First-principles data

Compound  Case  Theory  Remark  Arrhenius activation energy of molecular desorption at 400 °C [eV]  log10 of the attempt frequency for molecular desorption in s⁻¹ at 400 °C  Common logarithm of k<sub>des</sub> in s⁻¹ for the molecularly adsorbed species leaving intact at 250 °C  Common logarithm of k<sub>des</sub> in s⁻¹ for the molecularly adsorbed species leaving intact at 400 °C  Common logarithm of k<sub>des</sub> in s⁻¹ for the molecularly adsorbed species leaving intact at 550 °C
amorphous SiO<sub>2</sub> film surface with an areal OH density of 4.1/nm²  WCl5 adsorbed on a full inhibitor layer of acetic acid (bound by AcOH + OH* → C2H3O2* + H2O; 3.4 per nm²), slab cell with a surface area of 1.45 nm²  transition-state theory on r2SCAN+rVV10  not checked against measurements; one patch of a glass that a learned potential made; the slab has a lower form; with estimated vibrations  1.23  17.3  5.4  8.1  9.7